Calculated properties

According to r2SCAN, a random alloy of Ge₀.₇₃₈Si₀.₂₆₂O₂ (P4₂/mnm, no. 136) has a mean Ge–O NN distance of 1.88 Å and a mean Si–O NN distance of 1.80 Å.
At the r²SCAN+rVV10 level, a random alloy of CdS₀.₂₅Te₀.₇₅ (P6₃mc, no. 186) shows a mean Cd–S NN distance of 2.58 Å and a mean Cd–Te NN distance of 2.81 Å.